DFT results

When interstitial H near the interface of amorphous SiO2 on amorphous InGaZnO4 (1.0 Å into the amorphous InGaZnO4 from interface 1, bonded to 1 O at charge +1, bonded to 2 Ga at charge -1) is calculated with TASK (remark: one site in one model; shallow levels aren't counted), the equilibrium charge state over the entire bandgap of amorphous InGaZnO4 is 1 e.
When Sn substituting for Ga near the a-HfO2/a-InGaZnO4 interface (distance to interface 1 = 3.3 Å, in a-InGaZnO4, O coordination number 4) is calculated with HSE06 hybrid DFT (remark: one site in one model; shallow levels aren't counted; includes a wider rearrangement of the stack), the equilibrium charge state over the entire bandgap of amorphous InGaZnO4 is 1 e.
When an O vacancy with added Cl near the interface of amorphous Al2O3 on amorphous InGaZnO4 (0.6 Å into the amorphous Al2O3 from interface 1) is calculated with HSE06 hybrid DFT (remark: one site in one model; shallow levels aren't counted), the equilibrium charge state over the entire bandgap of amorphous InGaZnO4 is 1 e.